DFT results

Calculations on the etch step (*O)2(*S)SiF + HF(g) → (*O)(*S)SiF2 + *OH (HF breaking the Si-O back bond; S in place of one of the site's O neighbours) on OH-terminated α-cristobalite SiO2(101) (4.9 single silanols/nm²) (1.63 nm² surface cell) with r2SCAN+rVV10 (remark: not checked against measurements) yield an adsorption energy before reaction (negative if bound) of -0.73 eV, a reaction energy (from the separated reactants to the product) of 0.03 eV and a reaction energy (from the separated reactants to the product, at the best site found) of -0.34 eV.